First-principles data

HISS + transition-state theory with a kT/h prefactor gives vacant O site near the boundary between Al2O3 and GaN(0001) (1.1 Å into the amorphous Al2O3 from interface 2, the N face, (000-1), of GaN against Al2O3, total charge +1, reaction: H in the O vacancy → the vacancy + H on a nearby anion) (remark: one path at one site in one model; not checked against measurements) a log10 of the zero-point-energy-corrected forward reaction frequency in Hz (s⁻¹) at 125 °C of -16.6, a log10 of the zero-point-energy-corrected forward reaction frequency in Hz (s⁻¹) at 400 °C of -4.3, a zero-point-corrected log10 of the reverse reaction rate in s⁻¹ at 125 °C of 1.3 and a zero-point-corrected log10 of the reverse reaction rate in s⁻¹ at 400 °C of 6.3. HSE06 + transition-state theory with a kT/h prefactor gives a Ge DB backed by three O atoms near the Ge(001)/GeO2 interface (3.7 Å into the amorphous GeO2 from interface 2, total charge 0, reaction: Ge-H + HF → Ge-F + H2) (remark: one path at one site in one model; not checked against measurements) a log10 of the zero-point-energy-corrected forward reaction frequency in Hz (s⁻¹) at 125 °C of -9.5, a log10 of the zero-point-energy-corrected forward reaction frequency in Hz (s⁻¹) at 400 °C of -0.1, a zero-point-corrected log10 of the reverse reaction rate in s⁻¹ at 125 °C of -11.0 and a zero-point-corrected log10 of the reverse reaction rate in s⁻¹ at 400 °C of -1.0. r2SCAN+rVV10 + transition-state theory with a kT/h prefactor predicts that an O vacancy near the interface of Si4O5N2 on Si(001) (1.9 Å into the amorphous Si4O5N2 from interface 1, total charge 0, reaction: Si-Si + H2 → Si-H + H-Si) (remark: one path at one site in one model; not checked against measurements) has a log10 of the zero-point-energy-corrected forward reaction frequency in Hz (s⁻¹) at 125 °C of -9.1, a log10 of the zero-point-energy-corrected forward reaction frequency in Hz (s⁻¹) at 400 °C of 0.1, a zero-point-corrected log10 of the reverse reaction rate in s⁻¹ at 125 °C of -12.3 and a zero-point-corrected log10 of the reverse reaction rate in s⁻¹ at 400 °C of -1.8. r2SCAN + transition-state theory with a kT/h prefactor predicts that V_O near the a-Al2O3/bixbyite-In2O3(001) interface (0.1 Å into the bixbyite In2O3 from interface 2, total charge 0, reaction: the O vacancy + H2 → 2 H on its cations) (remark: one path at one site in one model; may include a change elsewhere in the stack; more than one step, with one saddle converged; not checked against measurements) has a log10 of the zero-point-energy-corrected forward reaction frequency in Hz (s⁻¹) at 125 °C of 3.4, a log10 of the zero-point-energy-corrected forward reaction frequency in Hz (s⁻¹) at 400 °C of 7.5, a zero-point-corrected log10 of the reverse reaction rate in s⁻¹ at 125 °C of -7.0 and a zero-point-corrected log10 of the reverse reaction rate in s⁻¹ at 400 °C of 1.4. r2SCAN + transition-state theory with a kT/h prefactor predicts that a regular Si-Si bond near the interface of SiO2 on Si(001) (0.2 Å into the amorphous SiO2 from interface 2, total charge 0, reaction: Si-Si + H2 → Si-H + H-Si) (remark: one path at one site in one model; a route with other bond changes is lower; not checked against measurements) has a log10 of the zero-point-energy-corrected forward reaction frequency in Hz (s⁻¹) at 125 °C of -17.1, a log10 of the zero-point-energy-corrected forward reaction frequency in Hz (s⁻¹) at 400 °C of -4.6, a zero-point-corrected log10 of the reverse reaction rate in s⁻¹ at 125 °C of -12.3 and a zero-point-corrected log10 of the reverse reaction rate in s⁻¹ at 400 °C of -1.7. LC-ωPBE + transition-state theory with a kT/h prefactor gives a Si dangling bond back-bonded to three O atoms near the interface of SiO2 on the polar (0001) and (000-1) faces of 4H-SiC (4.6 Å into the amorphous SiO2 from interface 1, the Si face, (0001), of 4H-SiC against SiO2, total charge 0, reaction: Si• + H2O → Si-OH + H) (remark: one path at one site in one model; a higher saddle may be missing; not checked against measurements) a log10 of the zero-point-energy-corrected forward reaction frequency in Hz (s⁻¹) at 125 °C of -0.8, a log10 of the zero-point-energy-corrected forward reaction frequency in Hz (s⁻¹) at 400 °C of 5.0, a zero-point-corrected log10 of the reverse reaction rate in s⁻¹ at 125 °C of -11.3 and a zero-point-corrected log10 of the reverse reaction rate in s⁻¹ at 400 °C of -1.2. RPBE + transition-state theory with a kT/h prefactor predicts that Si DB with Si_2O backbonding near the interface of HfO2/SiO2/Si(001) (0.5 Å into the Si from interface 4, the lower (001) face of Si against SiO2, total charge 0, reaction: Si-H + NH3 → Si-NH2 + H2) (remark: one path at one site in one model; not checked against measurements) has a log10 of the zero-point-energy-corrected forward reaction frequency in Hz (s⁻¹) at 125 °C of -16.3 and a log10 of the zero-point-energy-corrected forward reaction frequency in Hz (s⁻¹) at 400 °C of -4.1. HISS + transition-state theory with a kT/h prefactor gives an O vacancy near the interface of amorphous Al2O3 on amorphous SiO2 (1.2 Å into the amorphous Al2O3 from interface 1, total charge +2, reaction: H in the O vacancy + H on a nearby anion → the vacancy + H2) (remark: one path at one site in one model; more than one step, with one saddle converged; the reactants have a lower arrangement; not checked against measurements) a log10 of the zero-point-energy-corrected forward reaction frequency in Hz (s⁻¹) at 125 °C of 6.3 and a log10 of the zero-point-energy-corrected forward reaction frequency in Hz (s⁻¹) at 400 °C of 9.3.